Simulation summary

Calculations on IrAl$_{2}$ (Cmcm) with MACE-MPA-0 (machine-learned potential) yield a formation energy from the elements of -0.77 eV atom⁻¹.

Calculations on TaWSi (Ima2) with DFT-PBEsol yield a formation energy from the elements of -0.39 eV atom⁻¹.

With r²SCAN+rVV10, we obtain for AgMnO$_{4}$ (P2$_{1}$/c) (remark: doubtful: it includes the strain energy of another functional's geometry) a formation energy from the elements of -1.03 eV atom⁻¹.

Calculations on ScZr$_{7}$ (Immm) with PET-OMAD-S (machine-learned potential) yield a formation energy from the elements of -0.01 eV atom⁻¹.